DFT results

- monoclinic CsO3 (cesium ozonide) (space group #14): r²SCAN shifted to the HSE06 gap long-wavelength refractive index 1.61, clamped-ion dielectric permittivity ε(∞) 2.59, RI at 589 nm 1.64, Δn (long-wavelength limit) 0.255, Δn(589 nm) 0.303, constringence 21
- tetragonal barium iridium tin nitride Ba2IrSnN (space group #123): r²SCAN+rVV10 Bader partial charge averaged over Ba sites 1.23 e, Bader partial charge averaged over Ir sites -0.17 e, Bader partial charge averaged over Sn sites -1.07 e, Bader partial charge averaged over N sites -1.23 e
- monoclinic hafnium titanium nickel arsenide HfTi2Ni4As4 (space group #6): r2SCAN meta-GGA ρ × λ (worst axis) 102 ×10⁻¹⁶ Ω m²
- tetragonal BiCu2GdO2Se2 (space group #99): r²SCAN shifted to the HSE06 gap index of refraction at 589 nm for light polarized perpendicular to the c-axis 3.30, index of refraction along c at a wavelength of 589 nm 3.36
- C16H24O6 (space group P-1): r²SCAN+rVV10 E_hull 135 meV per atom, crystal binding energy relative to isolated atoms 4.64 eV atom⁻¹, density 1.39 g/cc
- monoclinic magnesium iron tungsten nitride MgFeW2N4 (space group #11): r2SCAN meta-GGA electronic density of states at the Fermi level N(EF) 0.084 per eV per atom
- La5GeSe4 (space group I4/m): r²SCAN+rVV10 absorption cross section per unit volume of a small sphere in water from 400 to 700 nm 18 μm²/μm³, absorption cross section per unit volume of a small sphere in water from 700 to 1350 nm 19 μm²/μm³
- tetragonal intermetallic TaPd5Ag2 (space group #139): r2SCAN meta-GGA Vzz(Ta) -5.84 ×10²¹ V/m², electric field gradient asymmetry η at the tantalum nucleus 0.00, magnitude of e²qQ/h at the Ta site 448 MHz, highest ν_NQR(Ta) 95.9 MHz, Vzz(Ag) -1.12 ×10²¹ V/m², electric field gradient asymmetry η at the silver nucleus 0.00
- trigonal rubidium calcium bismuth bromide RbCaBiBr6 (space group #149): r²SCAN+rVV10 magnitude of e²qQ/h at the Ca site 0.067 MHz, highest ν_NQR(Ca) 0.014 MHz, Vzz(Bi) -0.80 ×10²¹ V/m², electric field gradient asymmetry η at the bismuth nucleus 0.00, magnitude of e²qQ/h at the Bi site 8.17 MHz, highest ν_NQR(Bi) 1.36 MHz
- tetragonal Cu2CmO4 (space group #88): r2SCAN meta-GGA density of states effective mass for electrons 2.0 m_0, conduction-band effective DOS at room temperature 7.2e+19 cm⁻³, E(next same-spin CB) − E(lowest CB) 0.42 eV, hole effective mass mp* 8.0 m_0, hole DOS mass mdh 11 m_0, effective density of states at the valence band edge at room temperature 9.1e+20 cm⁻³
- rhombohedral intermetallic Nb2V3Mo (space group #166): r2SCAN meta-GGA electronic density of states at the Fermi level N(EF) 0.50 per eV per atom
- Sc2HfSe4 (space group Cmmm): r2SCAN meta-GGA ⟨ε2^inter⟩ (800–2500 nm) 4.8
- hexagonal intermetallic Hf3NiRh2Al3 (space group #189): r2SCAN meta-GGA electronic density of states at the Fermi level N(EF) 0.56 per eV per atom
- orthorhombic Na3CmO4 (space group #69): r2SCAN meta-GGA average volume per atom 13.1 Å^3/atom
- rhombohedral magnesium manganese scandium sulfide MgMnSc4S8 (space group #160): r2SCAN meta-GGA basal-plane hole effective mass 11 m_0, effective mass of holes in the c direction 37 m_0
- triclinic C14H30N4O10 (space group #2): r²SCAN+rVV10 shifted to the HSE06 gap long-wavelength refractive index 1.61, clamped-ion dielectric permittivity ε(∞) 2.61, RI at 589 nm 1.64, Δn (long-wavelength limit) 0.151, Δn(589 nm) 0.171, constringence 31
- tetragonal intermetallic SrMgZnGa2 (space group #119): r2SCAN meta-GGA intraband plasma frequency 5.53 eV, vF,rms 8.59 ×10⁵ m/s, figure of merit ρ0λ 14.1 ×10⁻¹⁶ Ω m², smallest intraband plasma frequency 5.02 eV, ωp,max 6.43 eV, electrical resistivity times electron mean free path (ρ·λ) for transport along the best axis 11.0 ×10⁻¹⁶ Ω m²
- orthorhombic ordered Na0.75Li0.25F (space group #65): HSE06 hybrid DFT theoretical bandgap energy 9.01 eV
- orthorhombic intermetallic La3Ni2Cu9 (space group #71): r2SCAN meta-GGA average volume per atom 16.5 Å^3/atom
- orthorhombic intermetallic Au3Ga2Bi (space group #59): r2SCAN meta-GGA unscreened Drude plasma energy 5.39 eV, smallest eigenvalue of the unscreened plasma frequency tensor 4.42 eV, energy of the lowest-lying plasmon 10.51 eV, Q_LSP (−ε′/ε″) at 633 nm 0.47, absorptance averaged over the solar spectrum in the opaque limit 28 %, fraction of daylight transmitted by a 10-nm-thick film 15 %
- BaTaP (space group P4/nmm): r²SCAN+rVV10 unscreened Drude plasma energy 2.59 eV, smallest eigenvalue of the unscreened plasma frequency tensor 1.31 eV, energy of the lowest-lying plasmon 11.88 eV, absorptance averaged over the solar spectrum in the opaque limit 58 %, fraction of daylight transmitted by a 10-nm-thick film 43 %, hyperbolic bandwidth 0.00 eV
- orthorhombic intermetallic LaPd2Zn10 (space group #69): r2SCAN meta-GGA Vzz(La) -9.47 ×10²¹ V/m², electric field gradient asymmetry η at the lanthanum nucleus 0.84, magnitude of e²qQ/h at the La site 47.2 MHz, highest ν_NQR(La) 9.34 MHz, Vzz(Pd) -6.78 ×10²¹ V/m², electric field gradient asymmetry η at the palladium nucleus 0.30
- monoclinic cesium praseodymium holmium selenide Cs3Pr2HoSe6 (space group #12): r²SCAN+rVV10 shifted to the HSE06 gap n(589 nm, E ⊥ ab) 2.36, b-axis refractive index at 589 nm 2.48, RI at 589 nm (along a) 2.48
- K2NaPdF6 (space group I4/mmm): r2SCAN meta-GGA me* 2.90 m_0